Simulation summary

Crystal  Case  Theory  Remark  Result
a-InGaO (In:Ga = 1:2)  Ga atom (bonded to 4 O; 2.50 Å from the defect) at interstitial H (charge -1; as a hydroxyl; nearest metals Ga at 2.5 Å, Ga at 2.6 Å, In at 2.7 Å, In at 3.2 Å and Ga at 3.2 Å)  HSE06 on r²SCAN geometries  such values missed their lab check; a learned potential made the glass; metals trap two of the electrons, and in HSE06 such forms are almost never as stable as charge +1  gallium-71 quadrupolar coupling C_Q -19.1 MHz
a-InGaZnO (In:Ga:Zn = 1:1:4)  Ga atom (bonded to 4 O; 3.28 Å from the defect) at interstitial H (charge -1; as a hydroxyl; nearest metals Zn at 2.3 Å, Zn at 2.5 Å, Zn at 2.5 Å, Zn at 2.6 Å and Ga at 2.9 Å)  HSE06 on r²SCAN geometries  such values missed their lab check; a learned potential made the glass; it may ionize in a larger cell; metals trap two of the electrons, and in HSE06 such forms are almost never as stable as charge +1; includes a lasting rearrangement of the glass  gallium-71 quadrupolar coupling C_Q 22.9 MHz
a-GaZnO (Ga:Zn = 1:1)  Ga atom (bonded to 4 O; to 5 O without the defect; 2.29 Å from the defect) at an O vacancy holding one H (charge -1; as H on metal; the missing O was bonded to 2 Ga and 2 Zn; nearest metals Ga at 1.7 Å, Zn at 2.1 Å, Ga at 2.3 Å, Zn at 2.4 Å and Zn at 2.8 Å)  r2SCAN  such values missed their lab check; a learned potential made the glass; it may ionize in a larger cell; metals trap two of the electrons  gallium-71 quadrupolar coupling C_Q -20.3 MHz; electric-field-gradient (EFG) asymmetry η 0.68
a-InGaZnO (In:Ga:Zn = 1:3:2)  Ga atom (bonded to 4 O at 1.81 to 1.87 Å) (the lower in coupling of 2 such), defect-free, quenched sample 8  LAK on r²SCAN geometries  such values missed their lab check; a learned potential made the glass  gallium-71 quadrupolar coupling C_Q -14.6 MHz
a-GaZnO (Ga:Zn = 1:2)  Ga atom (bonded to 4 O; 3.19 Å from the defect) at an O vacancy (charge +2; the missing O was bonded to 3 Zn; nearest metals Zn at 1.8 Å, Zn at 1.9 Å, Ga at 3.0 Å, Ga at 3.1 Å and Ga at 3.2 Å)  HSE06 on r²SCAN geometries  such values missed their lab check; a learned potential made the glass; includes a lasting rearrangement of the glass; the sign means little, as η is near 1  gallium-71 quadrupolar coupling C_Q -17.3 MHz
amorphous In-Ga-Zn oxide (In:Ga:Zn = 2:3:1)  Ga atom (bonded to 4 O at 1.81 to 1.90 Å), defect-free, quenched sample 8  LAK on r²SCAN geometries  such values missed their lab check; a learned potential made the glass  gallium-71 quadrupolar coupling C_Q -20.2 MHz
a-InGaZnO (In:Ga:Zn = 3:2:1)  Ga atom (bonded to 5 O; 2.96 Å from the defect) at interstitial H (charge -1; as a hydroxyl; nearest metals In at 2.6 Å, In at 2.6 Å, Ga at 2.7 Å, In at 2.7 Å and Ga at 3.0 Å)  LAK on r²SCAN geometries  such values missed their lab check; a learned potential made the glass; it may ionize in a larger cell; metals trap two of the electrons, and in HSE06 such forms are almost never as stable as charge +1  gallium-71 quadrupolar coupling C_Q -16.5 MHz
a-InGaZnO (In:Ga:Zn = 1:1:2)  Ga atom (bonded to 4 O; 2.54 Å from the defect) at interstitial H (charge -1; as H on metal; nearest metals Zn at 1.6 Å, Zn at 1.9 Å, Ga at 2.5 Å, Zn at 2.6 Å and Ga at 3.0 Å)  LAK on r²SCAN geometries  such values missed their lab check; a learned potential made the glass; usually not the lowest form at this charge  gallium-71 quadrupolar coupling C_Q -22.4 MHz
a-InGaO (In:Ga = 3:1)  Ga atom (bonded to 4 O; 3.29 Å from the defect) at an O vacancy holding one H (charge -1; as H on metal; the missing O was bonded to 3 In and 1 Ga; nearest metals In at 1.9 Å, In at 2.0 Å, Ga at 2.1 Å, In at 2.7 Å and Ga at 3.7 Å)  LAK on r²SCAN geometries  such values missed their lab check; a learned potential made the glass; it may ionize in a larger cell; metals trap two of the electrons, and in HSE06 such forms are almost never as stable as charge +1  gallium-71 quadrupolar coupling C_Q 21.7 MHz
amorphous In-Ga oxide (In:Ga = 1:5)  Ga atom (with a share of the trapped electrons; neighbours O at 1.86, 1.88 and 1.92 Å; nearest metal Ga at 2.59 Å; 1.59 Å from the defect) at an O vacancy (charge 0; the missing O was bonded to 3 Ga; nearest metals Ga at 1.4 Å, Ga at 1.6 Å, Ga at 2.8 Å, Ga at 3.2 Å and Ga at 3.4 Å)  LAK on r²SCAN geometries  such values missed their lab check; a learned potential made the glass; the sign means little, as η is near 1  gallium-71 quadrupolar coupling C_Q 11.5 MHz; electric-field-gradient (EFG) asymmetry η 0.92
amorphous InGaZnO4 with a low mass density of 4.75 g cm⁻³  Ga atom (bonded to 4 O; to 5 O without the defect; 2.52 Å from the defect) at an O vacancy (charge +2; the missing O was bonded to 2 Ga and 2 Zn; nearest metals Ga at 1.7 Å, Zn at 2.1 Å, Ga at 2.5 Å, Zn at 2.7 Å and Ga at 3.1 Å)  r2SCAN  such values missed their lab check; a learned potential made the glass; includes a lasting rearrangement of the glass  gallium-71 quadrupolar coupling C_Q -8.3 MHz; electric-field-gradient (EFG) asymmetry η 0.86
amorphous Ga-Zn oxide (Ga:Zn = 2:1)  Ga atom (bonded to 4 O at 1.83 to 1.90 Å), defect-free, quenched sample 4  r²SCAN with semicore states  such values missed their lab check; a learned potential made the glass  gallium-71 quadrupolar coupling C_Q 20.4 MHz
amorphous In-Ga oxide (In:Ga = 1:1)  Ga atom (bonded to 5 O at 1.85 to 2.28 Å), defect-free, quenched sample 6  LAK on r²SCAN geometries  such values missed their lab check; a learned potential made the glass  gallium-71 quadrupolar coupling C_Q 12.4 MHz
a-InGaZnO (In:Ga:Zn = 1:4:1)  Ga atom (bonded to 4 O; 3.93 Å from the defect) at an O vacancy (charge 0; the missing O was bonded to 3 Ga; nearest metals Ga at 1.4 Å, Ga at 1.7 Å, Ga at 2.4 Å, Ga at 3.5 Å and In at 3.6 Å)  HSE06 on r²SCAN geometries  such values missed their lab check; a learned potential made the glass  gallium-71 quadrupolar coupling C_Q -17.7 MHz
Ga2O3 in the amorphous phase  Ga atom (bonded to 4 O at 1.82 to 1.87 Å) (the lower in coupling of 2 such), defect-free, quenched sample 5  LAK on r²SCAN geometries  such values missed their lab check; a learned potential made the glass  gallium-71 quadrupolar coupling C_Q 7.6 MHz
a-InGaZnO (In:Ga:Zn = 1:2:1)  Ga atom (bonded to 4 O; to 5 O without the defect; 2.38 Å from the defect) at an O vacancy (charge 0; the missing O was bonded to 2 Ga and 2 Zn; nearest metals Ga at 1.3 Å, Zn at 1.8 Å, Zn at 2.0 Å, Ga at 2.4 Å and Ga at 3.2 Å)  HSE06 on r²SCAN geometries  such values missed their lab check; a learned potential made the glass; includes a lasting rearrangement of the glass  gallium-71 quadrupolar coupling C_Q 27.8 MHz